DFT results

We ran DFT (r2SCAN) on BrClCs2I2Sn (space group No. 12) and found that its alloy formation enthalpy from the I4/mmm parent compounds Cs2SnCl2I2 and Cs2SnBr2I2 is 1.779 meV per atom. We ran hybrid DFT (HSE06) on Cs4Sn2Br3ClI4 (space group C2/m) and found that its alloy formation enthalpy from the I4/mmm parent compounds Cs2SnCl2I2 and Cs2SnBr2I2 is 0.655 meV per atom.